* AuGa in Pnma, (110) surface, 6.2 Å film: HSE06 average DOS within approximately ±0.2 eV of the Fermi level 0.235 states/eV per atom
* Hf5MnFe4 in P4/mmm, (110) surface, 4.4 Å film: HSE06 average DOS within approximately ±0.2 eV of the Fermi level 0.528 states/eV per atom, spin polarization near EF -22.70 %, largest local magnetic moment (spin contribution) 3.653 μ_B
* MgSc3In2 in P4/mmm, (110) surface, 5.0 Å film: PBEsol average DOS within approximately ±0.2 eV of the Fermi level 1.237 states/eV per atom
* Mn2Co3Al in Cmmm, (010) surface, 11.9 Å film: r2SCAN average DOS within approximately ±0.2 eV of the Fermi level 0.683 states/eV per atom, spin polarization near EF 25.36 %, largest local magnetic moment (spin contribution) 3.555 μ_B
* tetragonal LaCoSb₂(100) surface in P4/nmm, No. 129, t_film = 8.7 Å: HSE06 average DOS within approximately ±0.2 eV of the Fermi level 0.210 states/eV per atom, spin polarization near EF -0.35 %, largest local magnetic moment (spin contribution) 1.842 μ_B
* TaFe4Al3 in P4/mmm: r2SCAN average DOS within approximately ±0.2 eV of the Fermi level 0.615 states/eV per atom, spin polarization near EF -29.68 %, largest local magnetic moment (spin contribution) 2.032 μ_B
* trigonal HfNbWC₃(112̄0) surface in P3m1, No. 156, t_film = 4.7 Å: r2SCAN+D3(BJ) average DOS within approximately ±0.2 eV of the Fermi level 0.532 states/eV per atom
* monoclinic Pd₂Ni in C2/m, No. 12: PBEsol average DOS within approximately ±0.2 eV of the Fermi level 1.559 states/eV per atom, spin polarization near EF -69.45 %, Voigt–Reuss–Hill shear modulus 53.90 GPa, Hill Young's modulus EH 148.6 GPa, largest local magnetic moment (spin contribution) 0.897 μ_B, Hill-averaged Poisson ratio 0.378
* orthorhombic AgCuAu₂Sn₂(010) surface in Cmme, No. 67, t_film = 13.3 Å: r2SCAN average DOS within approximately ±0.2 eV of the Fermi level 0.371 states/eV per atom
* trigonal Fe₅Ge(112̄0) surface in P3̄m1, No. 164, t_film = 4.0 Å: PBEsol average DOS within approximately ±0.2 eV of the Fermi level 1.119 states/eV per atom, spin polarization near EF -46.32 %, largest local magnetic moment (spin contribution) 2.529 μ_B
* tetragonal Ni₂CuAl in I4̄m2, No. 119: optB88-vdW average DOS within approximately ±0.2 eV of the Fermi level 0.509 states/eV per atom, average band velocity magnitude at EF 4.802 10⁵ m/s
* Ag4In5 in C2/m, (100) surface, 5.0 Å film: r2SCAN average DOS within approximately ±0.2 eV of the Fermi level 0.428 states/eV per atom
* monoclinic Y₆CSe₅(010) surface in C2/m, No. 12, t_film = 5.9 Å: r2SCAN average DOS within approximately ±0.2 eV of the Fermi level 0.651 states/eV per atom
* CuSbSe in Pmn21, (100) surface, 7.7 Å film: PBEsol average DOS within approximately ±0.2 eV of the Fermi level 0.326 states/eV per atom
* tetragonal Sc₂FeAl₄Ge₂(100) surface in I4/mmm, No. 139, t_film = 6.0 Å: PBEsol average DOS within approximately ±0.2 eV of the Fermi level 0.655 states/eV per atom
* orthorhombic W₃CrB₄ in Imm2, No. 44: PBEsol average DOS within approximately ±0.2 eV of the Fermi level 0.436 states/eV per atom, Voigt–Reuss–Hill shear modulus 215.4 GPa, Hill Young's modulus EH 536.0 GPa, Hill-averaged Poisson ratio 0.244, polycrystalline longitudinal sound velocity 6.809 km s⁻¹, speed of sound (shear waves, polycrystal) 3.961 km s⁻¹
* orthorhombic Pt₃Au(110) surface in Pmmm, No. 47, t_film = 9.1 Å: r2SCAN average DOS within approximately ±0.2 eV of the Fermi level 1.385 states/eV per atom
* orthorhombic La₂Ni₂Ga in Cmmm, No. 65: r2SCAN average DOS within approximately ±0.2 eV of the Fermi level 0.666 states/eV per atom
* tetragonal MgSnP(100) surface in P4/nmm, No. 129, t_film = 17.5 Å: v2-sregTM average DOS within approximately ±0.2 eV of the Fermi level 0.210 states/eV per atom
* orthorhombic Nb₃WMo₂(100) surface in Cmmm, No. 65, t_film = 6.8 Å: r2SCAN+SOC average DOS within approximately ±0.2 eV of the Fermi level 1.087 states/eV per atom
* Ti4GaC2Se in P-6m2, (11-20) surface, 4.7 Å film: r2SCAN+D3(BJ)-ATM average DOS within approximately ±0.2 eV of the Fermi level 0.684 states/eV per atom
* tetragonal SrPtCuAs₂(100) surface in P4/nmm, No. 129, t_film = 8.7 Å: N12 average DOS within approximately ±0.2 eV of the Fermi level 0.389 states/eV per atom
* hexagonal Nb₄AlC₂P in P6̄m2, No. 187: LDA average DOS within approximately ±0.2 eV of the Fermi level 0.387 states/eV per atom
* trigonal Nb₂W₄Mo₃(0001) surface in P3̄m1, No. 164, t_film = 8.2 Å: r2SCAN average DOS within approximately ±0.2 eV of the Fermi level 0.812 states/eV per atom
* hexagonal Zr₄C₂SbS(112̄0) surface in P6̄m2, No. 187, t_film = 6.8 Å: HSE06 average DOS within approximately ±0.2 eV of the Fermi level 0.408 states/eV per atom
* orthorhombic MgRuIn₂(110) surface in Cmcm, No. 63, t_film = 9.7 Å: r2SCAN+rVV10 average DOS within approximately ±0.2 eV of the Fermi level 0.610 states/eV per atom
* tetragonal Ba₄Mg₅La(110) surface in P4/mmm, No. 123, t_film = 11.8 Å: r2SCAN (remark: doubtful) average DOS within approximately ±0.2 eV of the Fermi level 1.130 states/eV per atom
* hexagonal Nb₂PtAl₃(101̄0) surface in P6₃/mmc, No. 194, t_film = 9.0 Å: r2SCAN average DOS within approximately ±0.2 eV of the Fermi level 0.620 states/eV per atom
* LaYS2 in R-3m, (11-20) surface, 7.9 Å film: HSE06 average DOS within approximately ±0.2 eV of the Fermi level 0.442 states/eV per atom
* tetragonal La₅Au(110) surface in P4/mmm, No. 123, t_film = 10.5 Å: PBEsol average DOS within approximately ±0.2 eV of the Fermi level 1.424 states/eV per atom
* CrCo₅, (100) thin film, roughly 7 Å in thickness, corresponding to a {110} face of the cubic parent: r2SCAN (remark: doubtful) average DOS within approximately ±0.2 eV of the Fermi level 1.033 states/eV per atom, spin polarization near EF -55.95 %, largest local magnetic moment (spin contribution) 2.750 μ_B
* SnAs, (100) thin film, ~8 Å thick, outermost Sn replaced by Pb: PBEsol (remark: doubtful) average DOS within approximately ±0.2 eV of the Fermi level 0.315 states/eV per atom